MACE-MPA-0 (machine-learned potential) gives InGaSb2 in Pm a ΔE relative to the Cm ordered structure (58% unlike pairs) of 2.878 meV/atom.
optB88-vdW predicts that Sn4Se5S3 in P3m1 (remark: doubtful: it includes the strain energy of another functional's geometry) has a ΔE relative to the Cm ordered structure (58% unlike pairs) of 3.348 meV/atom.
PBEsol+D3(BJ) predicts that ordered HfSe₀.₇₅S₁.₂₅ in P3m1, trigonal has a ΔE relative to the Cm ordered structure (58% unlike pairs) of -1.791 meV/atom.
PBEsol gives ordered Cd₀.₅Zn₀.₅O in Cm, monoclinic (P1 order with 54% unlike pairs) a ΔE relative to the Cm ordered structure (58% unlike pairs) of 5.684 meV/atom.
LAK gives ordered Mg₀.₅Zn₀.₅S₀.₇₅Se₀.₂₅ in P1, triclinic (P1 order with 67% unlike pairs) (remark: doubtful: it includes the strain energy of another functional's geometry) a ΔE relative to the Cm ordered structure (58% unlike pairs) of 10.68 meV/atom.